First-principles data

formula	space group	case	method	ionisation energy [eV]
Na3LaCl6	R-3	(11-20) surface, 10.5 Å film	DFT-HSE06	7.9